Relaxed structures from a DFT study of the gas-phase protolysis W(CH3)5F + HF → W(CH3)4F2 + CH4

They can include metastable forms and fragments. Learned potentials proposed many of the starting structures.

A free molecule (5 C, 1 F, 15 H and 1 W atoms, singlet), relaxed in ωB97X-D3(BJ):
22
pbc="F F F"
W 0.315 0.059 -0.345
C -0.285 1.996 -0.989
H 0.658 2.518 -1.227
H -0.871 1.919 -1.919
H -0.852 2.588 -0.258
C -0.202 -1.879 -1.086
H -0.559 -1.694 -2.116
H -0.948 -2.461 -0.536
H 0.743 -2.446 -1.152
C -1.813 0.082 0.045
H -1.964 0.827 0.848
H -2.36 0.444 -0.841
H -2.259 -0.864 0.373
C 0.123 -1.058 1.505
H 0.092 -0.366 2.363
H 1.047 -1.655 1.6
H -0.734 -1.738 1.576
C 1.892 0.822 0.858
H 2.577 0.067 1.268
H 1.486 1.423 1.687
H 2.462 1.489 0.188
F 1.45 -0.072 -1.843
